When a Zn atom (bonded to 4 O; 3.38 Å from the defect) at an O vacancy holding one H (charge -1; as H on metal; the missing O was bonded to 2 In and 2 Ga; nearest metals Ga at 2.1 Å, In at 2.4 Å, Ga at 2.4 Å, In at 2.8 Å and In at 3.2 Å) in InGaZnO4 (amorphous, quench rate = 270 K/ps) is calculated with HSE06 on r2SCAN geometries (remark: such values missed their lab check; a learned potential made the glass; it may ionize in a larger cell; metals trap two of the electrons, and in HSE06 such forms are almost never as stable as charge +1; includes a lasting rearrangement of the glass), the ⁶⁷Zn quadrupole coupling C_Q (eQV_zz/h) is 16.7 MHz. When a Zn atom (bonded to 4 O; to 3 O without the defect; 2.80 Å from the defect) at interstitial H (charge -1; as a hydroxyl; nearest metals Zn at 2.4 Å, Zn at 2.5 Å, In at 2.7 Å, Zn at 2.8 Å and Zn at 3.3 Å) in amorphous In-Ga-Zn-O (In:Ga:Zn = 1:1:2) is calculated with DFT-r2SCAN (remark: such values missed their lab check; a learned potential made the glass; metals trap two of the electrons, and in HSE06 such forms are almost never as stable as charge +1; includes a lasting rearrangement of the glass), the ⁶⁷Zn quadrupole coupling C_Q (eQV_zz/h) is 26.4 MHz and the EFG tensor asymmetry is 0.67. We ran DFT-r2SCAN on a Zn atom (neighbours O at 1.92, 1.94 and 1.94 Å; H at 1.64 Å; nearest metal Zn at 2.68 Å; 1.64 Å from the defect) at an O vacancy holding one H (charge -1; as H on metal; the missing O was bonded to 1 In and 3 Zn; nearest metals Zn at 1.5 Å, Zn at 1.8 Å, In at 2.0 Å, Zn at 2.5 Å and Zn at 3.1 Å) in amorphous InZnO_x (In/Zn = 1/3) (remark: such values missed their lab check; a learned potential made the glass; it may ionize in a larger cell; metals trap two of the electrons, and in HSE06 such forms are almost never as stable as charge +1; the sign means little, as η is near 1) and found that its ⁶⁷Zn quadrupole coupling C_Q (eQV_zz/h) is -14.2 MHz and its EFG tensor asymmetry is 0.97. We ran LAK on r2SCAN geometries on a Zn atom (bonded to 4 O; 3.37 Å from the defect) at an O vacancy (charge 0; the missing O was bonded to 4 Zn; nearest metals Zn at 1.5 Å, Zn at 1.8 Å, Zn at 1.9 Å, Zn at 2.8 Å and Zn at 3.3 Å) in amorphous In-Ga-Zn-O (In:Ga:Zn = 1:1:4) (remark: such values missed their lab check; a learned potential made the glass) and found that its ⁶⁷Zn quadrupole coupling C_Q (eQV_zz/h) is 20.6 MHz. We ran DFT-r2SCAN on a Zn atom (bonded to 4 O; 3.52 Å from the defect) at an O vacancy holding one H (charge +1; as H on metal; the missing O was bonded to 2 In and 2 Zn; nearest metals Zn at 2.0 Å, Zn at 2.1 Å, In at 2.1 Å, In at 2.4 Å and Zn at 3.4 Å) in amorphous InZnO_x (In/Zn = 1/2) (remark: such values missed their lab check; a learned potential made the glass) and found that its ⁶⁷Zn quadrupole coupling C_Q (eQV_zz/h) is -16.4 MHz and its EFG tensor asymmetry is 0.28.